With HSE06 on r2SCAN geometries, we obtain for an O atom (bonded to 4 In at 2.10 to 2.65 Å) in a-In–Ga–Zn–O with cation ratio In:Ga:Zn = 2:2:1 (defect-free, quenched sample 7) (remark: such values missed their lab check; a learned potential made the glass) an electric quadrupole coupling constant C_Q of the O-17 nucleus of 3.56 MHz.